Computed values

gas-phase dissociative electron attachment e⁻ + GeH3(NHMe) → GeH2(NHMe)⁻ + H
functional: PBE0-D3(BJ)//ωB97X-D3(BJ)
remark: not checked against measurements
thermochemical threshold at 0 K: 1.87 eV

amorphous In-Ga mixed oxide with a molar In-to-Ga ratio of 2:1, O atom (neighbours In at 2.06 Å (which has 3 O), In at 2.14 Å (6 O), In at 2.18 Å (6 O); 3.71 Å from the defect) at an O vacancy (charge +1; the missing O was bonded to 4 In; nearest metals In at 2.1 Å, In at 2.2 Å, In at 2.3 Å, In at 2.7 Å and Ga at 3.6 Å)
functional: r2SCAN
remark: a learned potential made the glass; this form is never the stable one in HSE06
s-like net spin within the atom's PAW radius: 0.003 electrons
atomic p spin population (PAW sphere): 0.054 electrons

bare Mo(110), reaction SiH3(NiPr2) → SiH3* + NiPr2* (SiH3(NiPr2) = (diisopropylamino)silane) at a full inhibitor layer of butanethiol (bound by BuSH → C4H9S* + ½ H2; 5.9 per nm²), less one molecule per cell,, 1.54 nm² cell, gas at 10 Pa
functional: transition-state theory on rev-vdW-DF2//r²SCAN+rVV10
remark: not checked against measurements; from a constrained structure, not a true saddle; the final products' energy is unknown; the inhibitors move aside, over an unknown barrier; with estimated vibrations
log10 of the site-normalized net reaction rate in s⁻¹ at 150 °C, with competing channels neglected: -29.6
log10 of the site-normalized net reaction rate in s⁻¹ at 250 °C, with competing channels neglected: -24.3
log10 of the site-normalized net reaction rate in s⁻¹ at 350 °C, with competing channels neglected: -20.6

electron-impact fragmentation of Fe(CO)(NO) gas into the anion Fe(NO)⁻ and the cation CO⁺
functional: ωB97M-V//ωB97X-D3(BJ)
remark: not checked against measurements; spin-contaminated
thermochemical threshold at 0 K: 14.18 eV

CF2CCHCCF(ads) on Al-terminated CuAl2(001), θ phase
functional: r²SCAN+rVV10//rev-vdW-DF2
remark: the same calculation in rev-vdW-DF2 missed its lab check
adsorbate binding energy (negative = attractive): -4.76 eV
E_form (ref. HF(g), CH4(g), H2(g)): 9.08 eV

an isolated pair of neutral Zr and Hg atoms, lowest electronic state found, spin-unrestricted
functional: scalar-relativistic LDA
remark: unlike r2SCAN's
net number of unpaired spins at a separation of 0.4 Å: 2
net number of unpaired spins at a separation of 1 Å: 2

low-density amorphous InGaZnO4 (4.75 g/cm³), In atom (bonded to 4 O at 2.06 to 2.12 Å), defect-free, quenched sample 8
functional: LAK on r²SCAN geometries
remark: such values missed their lab check, which had only other elements; a learned potential made the glass
indium-115 quadrupolar coupling C_Q: -202 MHz

pair of neutral Ar and Sc atoms in vacuum, lowest electronic state found, classical scattering by the repulsive part of the potential, by centre-of-mass energy
functional: scalar-relativistic Hartree-Fock
remark: not checked against measurements
transport cross-section σtr at E = 100 eV: 3.73 Å²
transport cross-section σtr at E = 300 eV: 2.04 Å²
transport cross-section σtr at E = 1000 eV: 0.945 Å²
transport cross-section σtr at E = 3000 eV: 0.414 Å²

single O2 molecule in an interstitial position in amorphous 1:2 In-Ga oxide, at a site beside a void where it rests at charge 0 as a triplet O2 molecule, with O bonded to no metal, and O bonded to no metal, Fermi level at the conduction band minimum, against O2 gas
functional: HSE06 (relaxed in HSE06)
remark: a learned potential made the glass; not checked against measurements, and a related check on crystals missed; without dispersion; one site in one model; includes a lasting rearrangement of the glass
defect formation energy E^f[X^q] for q = -1: 0.65 eV
defect formation energy E^f[X^q] for q = -2: 0.00 eV

Si(001)–Si2N2O interface, model's 2 Si atoms bonded to two N, one H and one O in the amorphous Si2N2O in a stack
functional: PBEsol on HSE06 geometries
remark: atoms' shifts narrowly missed their lab check; one small model of the interface; the frozen core made Si's shifts 12% too large in test molecules; includes this model's interface dipole
⟨ΔEB⟩ of Si 2p (initial state, zero at the mean line inside the Si): 0.64 eV
minimum initial-state Si 2p core-level shift relative to the mean line inside the Si: 0.64 eV
maximum initial-state Si 2p core-level shift relative to the mean line inside the Si: 0.65 eV

a-HfO2, reaction Hf-O + HF → Hf-F + H-O of one molecule with one Hf-O bond, at one 2.17 Å bond picked as typical, with the attacked Hf bonded to 7 O, and the leaving O to 4 Hf at angles of 101°, 106° and 130° to the bond
functional: r²SCAN+rVV10
remark: this method missed its lab check on reaction energies; a learned potential made the glass; other bonds change too; the search is unsure in glasses with a metal; the molecule splits at another bond first; the attacked bond doesn't fully break
overall reaction energy from the free gas molecule and guest-free glass to the product (negative if downhill): -0.06 eV

a-Al2O3, reaction Al-O + NH3 → Al-NH2 + H-O of one molecule with one Al-O bond, at one 1.82 Å bond picked as typical, with the attacked Al bonded to 5 O, and the leaving O to 3 Al at angles of 118° and 132° to the bond
functional: r²SCAN on r²SCAN+rVV10 geometries
remark: not checked against measurements; a learned potential made the glass; other bonds change too; the search is unsure in glasses with a metal
insertion energy of the intact molecule from the gas phase to a site beside the bond in the empty glass: 2.02 eV

(Si, Ce)-codoped t-HfO2 (P42/nmc) with dopants on 6.25% and 6.25% of cation sites, respectively, stress-free, one quasi-random Hf28Si2Ce2O64 cell
functional: HSE06
remark: not checked against measurements; the tetragonal cell is distorted, and is tetragonal only on average
calculated band gap Eg (counting any defect levels): 4.14 eV

gas-phase dissociative ionization e⁻ + SiF2(NMe2) → SiF(NMe2)⁺ + F + 2 e⁻
functional: CCSD(T)//ωB97X-D3(BJ)
remark: not checked against measurements
thermochemical threshold at 0 K: 13.36 eV

mono-F-terminated Si(100)-(2×1) (one F bonded to each dimer atom), etch step (*Si)SiF3 + *Si-F → *Si + *Si + SiF4(g) (SiF4 leaving, with a neighbour's F; once the site has reacted with 2 F2), 1.18 nm² cell
functional: HSE06-D3(BJ)//r²SCAN+rVV10
remark: r2SCAN+rVV10 missed its lab check on barriers
activation energy barrier: 1.47 eV
transition-state energy relative to the adsorbed products: 1.06 eV

Al3Sc (space group Pm-3m), free-standing 1.02 nm thick (100) film, 5 atomic layers, both faces Al-terminated, with 6 O atoms/nm² adsorbed in an ordered layer on the top face, 300 K, current along [010], by projection on atomic spheres
functional: r2SCAN
ballistic conductance fraction on the O adatoms: 5.8 %
ballistic conductance projected onto layer 1 from the top (Al), normalised to the total: 7.2 %
relative contribution of atomic layer 2 from the top (aluminum and scandium) to the ballistic conductance: 28.7 %
ballistic conductance projected onto layer 3 from the top (Al), normalised to the total: 8.2 %
relative contribution of atomic layer 4 from the top (aluminum and scandium) to the ballistic conductance: 34.9 %
ballistic conductance projected onto layer 5 from the top (Al), normalised to the total: 15.2 %

one Rh adatom on Stone-Wales-defective free-standing graphene, where it lands, in a periodic sheet of 72 atoms
functional: r²SCAN+rVV10
remark: the atom heals the defect
Φ (atom side): 4.13 eV

AlN(0001), with NH2 on three in four of the top Al atoms and NH3 on the rest, (benzene)(1,3-cyclohexadiene)ruthenium adsorbed, 1.00 nm² cell
functional: transition-state theory on rev-vdW-DF2//r²SCAN+rVV10
remark: not checked against measurements; the polar slab has an unscreened field
log10(k_des/s⁻¹) for molecular desorption at 150 °C: 12.2

gaseous ReF5⁻, quartet, anion of: rhenium pentafluoride
functional: ωB97X-D3(BJ)
ZPE: 0.266 eV
lowest normal-mode frequency (harmonic): 74 cm⁻¹
largest harmonic wavenumber: 651 cm⁻¹

reaction S(O)2(OH)(OOH) + Ge(OH)2(SiH3)2 → H2SO4 + Ge(OH)2(SiH3)(OSiH3) in aqueous solution, undissociated molecules at 1 mol/L in pure water, no explicit solvent
functional: ωB97M-V/SMD//B3LYP-D4
remark: checked against only a few measurements
ΔrG(25 °C): -478.7 kJ mol⁻¹
reaction electronic energy: -484.0 kJ mol⁻¹

amorphous Si3N4 surface with 4.3 NH2 nm⁻² and 4.3 NH nm⁻², reaction N-H* + Si(nBu)(OH)3 → N-Si(nBu)(OH)2* + H2O (Si(nBu)(OH)3 = butyltrihydroxysilane), 1.16 nm² cell
functional: r²SCAN+rVV10
remark: not checked against measurements; its edge-sharing tetrahedra may be unusually reactive; one patch of a glass that a learned potential made; the slab has a lower form
reaction energy before product desorption, relative to the separated reactants: -0.82 eV
overall reaction energy, separated reactants to separated products: -0.27 eV
ΔE_des (gaseous product): 0.56 eV

gas-phase dissociative ionization e⁻ + HfBr(NMe2)2 → Hf(NMe2)2 + Br⁺ + 2 e⁻
functional: PBE0-D3(BJ)//ωB97X-D3(BJ)
remark: not checked against measurements
thermochemical threshold at 0 K: 16.41 eV

initially bare CoSi2(111), ending in a Si-Co-Si trilayer, after adsorbing 24.6 F per nm², 1.10 nm² cell
functional: r²SCAN+rVV10
remark: a rebuilt layer, which a real surface needn't reach
mean QTAIM (Bader) atomic charge of added F bonded to 1 Si: -0.86 e
mean length of the F-Si bonds formed by added F with Si coordination number 1: 1.588 Å

Pca2₁ HfO2 with Sc on 12.5% and Nb on 12.5% of the cation sites, stress-free, one quasi-random Hf24Sc4Nb4O64 cell, uniform polarization reversal through the tetragonal structure
functional: r²SCAN+rVV10
volume per cation site (TS): 33.01 Å3
calculated band gap Eg (at the transition state): 3.65 eV